With r²SCAN, we obtain for rhombohedral TaNi4 in No. 166 a volume of 12.3 Å³/atom.

With PBEsol, we obtain for cubic Ba2FePtO6 in No. 225 (+0.8% biaxial strain parallel to (110)) a volume of 12.7 Å³/atom.

With PBEsol, we obtain for Zr4RuSi4 in C2/m a volume of 16.8 Å³/atom.

With rev-vdW-DF2, we obtain for trigonal Ta2W2S7Te in No. 156 a volume of 19.3 Å³/atom.

Calculations on orthorhombic Zn2AuGaSe4 in No. 38 with MS1 yield a volume of 24.2 Å³/atom.

With r²SCAN, we obtain for Nb4Co3Ni3Ga2 in Pm a volume of 13.1 Å³/atom.

With HISS, we obtain for cubic W3Au in No. 223 (uniaxial strain ∥ [111]: +1.6%) a volume of 15.8 Å³/atom.

Calculations on orthorhombic YNiGe2 in No. 63 (+2% biaxial strain parallel to (010)) with r²SCAN yield a volume of 17.9 Å³/atom.